Task: estimate the HSE06 result for a Ge dangling bond (backed by three Ge) near the interface of SiO2 on Ge(001) (0.7 Å into the Ge from interface 1) (remark: one site in one model; shallow levels aren't counted).
Answer: stable charge q for EV ≤ EF ≤ EC of Ge -1 e